{"formula": "Sr2CaAu", "sg": "Pnma", "xc": "optB86b-vdW", "theoretical E_gap [eV]": 0.00}
{"formula": "trigonal ZrHfSe2Te2", "sg": "#164", "xc": "r²SCAN+D3(BJ)", "density of states N(E) averaged over approximately EF ± 0.4 eV [states/eV per atom]": 0.151}
{"formula": "MgCdS2", "sg": "R3m", "case": "(11-20) surface, 6.1 Å film", "xc": "SevenNet-0 (machine-learned potential)", "specific surface energy [J/m²]": 0.51}
{"formula": "cubic MoMgCa2O6", "sg": "#225", "xc": "WC", "volume [Å³/atom]": 11.7}
{"formula": "MgHfAl2", "sg": "P4/mmm", "case": "Cu substituting for Mg, 1 in 8", "xc": "DFT (PBEsol)", "density of states N(E) averaged over approximately EF ± 0.4 eV [states/eV per atom]": 0.320}
{"formula": "tetragonal Al3CuRu2", "sg": "#129", "case": "(100)-oriented surface, 10.6 Å film", "xc": "r²SCAN+SOC", "specific surface energy [J/m²]": 1.95}
{"formula": "orthorhombic RuZr3O", "sg": "#63", "case": "(110)-oriented surface, 6.3 Å film", "xc": "r2SCAN meta-GGA", "density of states N(E) averaged over approximately EF ± 0.2 eV [states/eV per atom]": 0.403}
{"formula": "Mg2Pt3Pd8", "sg": "P-1", "case": "neutral Mg vacancy, 26-atom cell, from the pure elements", "xc": "HSE06 hybrid DFT", "remark": "doubtful: it includes the strain energy of another functional's geometry", "ΔEf [eV]": 3.85}